Calculated properties

formula & space group & method & result \\
\hline
Ag6Ga5Al & No. 12 & r²SCAN & colour CIELAB (L*) 92; colour CIELAB (a*) -1; colour CIELAB (b*) 0.00; colour CIELAB (C*) 1 \\
C10H18 & No. 14 & HSE & theoretical band gap 5.89 eV \\
LaNiAu & No. 14 & r²SCAN & resistivity times mean free path along worst axis 27.2 ×10⁻¹⁶ Ω m² \\
Rb5PuO4 & No. 2 & r2SCAN+rVV10 shifted to the HSE06 gap & theoretical onset above band gap 0.30 eV; onset of direct absorption at 10 per μm 0.87 eV; direct absorption at 589 nm 5.7 per μm; efficiency of an ideal solar cell 0.5 μm thick by direct absorption 1.9 % \\
SrPd6As4 & No. 187 & r²SCAN & volume 17.3 Å³ per atom \\
LaAuAsO & No. 129 & r²SCAN & electrons per atom (filled shells, As 4s) 1.7; band centre from the Fermi level (filled shells, As 4s) -11.03 eV; electrons per atom (filled shells, As 4p) 3.8; band centre from the Fermi level (filled shells, As 4p) -2.99 eV; electrons per atom (filled shells, O 2p) 4.7; band centre from the Fermi level (filled shells, O 2p) -3.68 eV \\
C20H24CuN2O4 & No. 2 & r2SCAN+rVV10 & gap slope with pressure 1.3 meV/GPa; theoretical gap slope with log volume -0.02 eV; theoretical least direct gap slope with log volume -0.03 eV; hydrostatic bulk modulus 15.6 GPa \\
L10 AgAu & No. 123 & r²SCAN & nearest neighbours (Ag–Ag) 2.89 Å; nearest neighbours (Au–Au) 2.89 Å \\
TiV2Co9 & P4/mmm & r²SCAN & permittivity at 633 nm (ε1) 3.3; permittivity at 633 nm (ε2) 48 \\
ThP4O12 & No. 2 & r²SCAN & energy of formation -2.70 eV per atom \\
NbTeO5 & P1 & r²SCAN & electron density of states mass 2.0 m_e; effective density of conduction states at 300 K 6.9e+19 per cm³; distance to the next conduction band 0.57 eV; hole mass 2.1 m_e; hole density of states mass 4.4 m_e; effective density of valence states at 300 K 2.3e+20 per cm³ \\
Fe2Pd8Pt & No. 71 & r²SCAN & resistivity times mean free path along worst axis 23.1 ×10⁻¹⁶ Ω m²; spin polarisation of current 56 % \\
ScZr2NiCu2Al3 & No. 38 & r²SCAN & elastic constant (C44) 65.7 GPa; elastic constant (C55) 100 GPa; elastic constant (C66) 99.3 GPa \\
LiAg2AsSe4 & I-4 & HSE & theoretical band gap 1.33 eV \\
PtAgAuZn & P4mm & r²SCAN & nearest neighbours (Pt–Zn) 2.59 Å; nearest neighbours (Au–Zn) 2.76 Å; nearest neighbours (Pt–Ag) 2.88 Å \\
Bi5Cu2O12 & No. 12 & r2SCAN+U & net moment 0.26 μB per atom \\
Cs2PtAs2S6 & No. 147 & r2SCAN+rVV10 & distance to the next valence band 0.45 eV \\
TaNbBeB & Amm2 & r²SCAN & electrons per atom (filled shells, Ta 5d) 3.8; band centre from the Fermi level (filled shells, Ta 5d) -2.22 eV; electrons per atom (filled shells, Nb 4d) 4.1; band centre from the Fermi level (filled shells, Nb 4d) -2.00 eV; electrons per atom (filled shells, B 2p) 2.6; band centre from the Fermi level (filled shells, B 2p) -2.99 eV \\
Sr2Pd5Si4 & Cmce & r²SCAN & reflectance (450 nm) 37 %; reflectance (550 nm) 47 %; reflectance (633 nm) 51 %; reflectance (650 nm) 52 % \\
Sr2Zn4In3Ge & No. 115 & r²SCAN & plasma frequency 5.04 eV; rms Fermi velocity 8.05 ×10⁵ m/s; resistivity times mean free path 16.3 ×10⁻¹⁶ Ω m²; lowest plasma frequency 3.53 eV; highest plasma frequency 5.64 eV; resistivity times mean free path along best axis 13.1 ×10⁻¹⁶ Ω m² \\
Ca2Zn & No. 140 & r²SCAN & volume 31.0 Å³ per atom \\
Mn2Ru & P63/mmc & r²SCAN & states at the Fermi level 0.79 per eV per atom \\
Cs2Sn2Te2Se & No. 12 & r2SCAN+rVV10 & hole mass (at 4° from a) 0.29 m_e; hole mass (along b) 0.32 m_e; hole mass (at 4° from the normal to the ab plane) 1.1 m_e \\
clinopyroxene NaCrGe2O6 & - & r2SCAN+U & mean Bader basin volume (Na) 8.0 Å³; mean Bader basin volume (Cr) 7.9 Å³; mean Bader basin volume (Ge) 7.5 Å³; mean Bader basin volume (O) 13.9 Å³ \\
ScPd5P & No. 123 & r²SCAN & bulk modulus 171 GPa \\
Rb2CoPdCl6 & No. 166 & r2SCAN+U & nearest neighbours (Co–Cl) 2.44 Å; nearest neighbours (Pd–Cl) 2.52 Å; nearest neighbours (Rb–Cl) 3.50 Å \\
Zr2CuAl8 & P4/mmm & r²SCAN & states at the Fermi level 0.37 per eV per atom \\
Mn2Ge & No. 189 & r²SCAN & width of hyperbolic range 0.00 eV; mean interband ε2 from 800 to 2500 nm 31 \\
V2Ni3Pt4 & No. 12 & r²SCAN & interband ε2 (3 eV) 19; interband ε2 (5 eV) 6.5 \\
Y8CuZn2 & No. 12 & r²SCAN & mean Bader charge (Y) 0.98 e; mean Bader charge (Cu) -2.73 e; mean Bader charge (Zn) -2.56 e \\
C12H16Fe2N4O2S2 & No. 9 & r2SCAN+rVV10 & energy of formation -0.10 eV per atom \\
YScZn & No. 194 & r²SCAN & electrons per atom (filled shells, Y 4d) 2.7; band centre from the Fermi level (filled shells, Y 4d) -1.35 eV; electrons per atom (filled shells, Sc 3d) 1.8; band centre from the Fermi level (filled shells, Sc 3d) -1.05 eV; electrons per atom (filled shells, Zn 3d) 9.9; band centre from the Fermi level (filled shells, Zn 3d) -6.95 eV \\